Computed values

low-density a-InGaZnO4 model with ρ = 5.24 g·cm⁻³, Ga atom (neighbours O at 1.86, 1.88 and 1.88 Å; H at 1.57 Å; nearest metal Zn at 2.94 Å; 1.57 Å from the defect) at an O vacancy holding one H (charge -1; as H on metal; the missing O was bonded to 2 Ga and 2 Zn; nearest metals Ga at 1.8 Å, Zn at 2.5 Å, Ga at 2.9 Å, In at 3.3 Å and Zn at 3.5 Å) by r2SCAN ΔSCF (remark: not checked against measurements; a learned potential made the glass; it may ionize in a larger cell; metals trap two of the electrons, and in HSE06 such forms are almost never as stable as charge +1; includes a lasting rearrangement of the glass; without the cell's charged background, about 0.2 eV higher per unit of positive charge) -> Ga 2p binding energy relative to the average for gallium in the defect-free film -0.17 eV